First-principles data

bare rutile SnO2(110), ordered monolayer of the carboxylic acid C8H8O2 (R-COOH → RCOO* + H*, R = benzyl, H* on a surface anion), 2.33 molecules per nm², 1 per cell; optB88-vdW on rev-vdW-DF2 geometries (remark: this kind of calculation missed its lab check; sensitive to the slab's thickness; such changes were mostly too negative); change in work function on coating (the step in the vacuum level, with no band bending) -2.20 eV